Calculated properties

compound & symmetry & system & theory & remark & result \\
\hline
LN & No. 161 & LiNbO3-type phase, biaxial tension in (11-20), ε_xx = ε_yy, σ_zz = 0, z normal to the plane & DFT-PBEsol & past the first instability in r2SCAN & average biaxial true stress at 8% equibiaxial strain 11.7 GPa; average biaxial true stress at 10% equibiaxial strain 12.4 GPa; average biaxial true stress at 12% equibiaxial strain 13.0 GPa; average biaxial true stress at 14% equibiaxial strain 13.2 GPa; average biaxial true stress at 15% equibiaxial strain 13.0 GPa; average biaxial true stress at 16% equibiaxial strain 11.7 GPa \\
titanium aluminide & No. 123 & L1₀, equal biaxial tensile strain in (100), normal direction relaxed & RPBE & - & average biaxial true stress at 0.8% equibiaxial strain 1.24 GPa; average biaxial true stress at 2% equibiaxial strain 2.76 GPa; average biaxial true stress at 4% equibiaxial strain 4.97 GPa; average biaxial true stress at 6% equibiaxial strain 6.86 GPa; average biaxial true stress at 8% equibiaxial strain 8.19 GPa; average biaxial true stress at 9% equibiaxial strain 8.49 GPa \\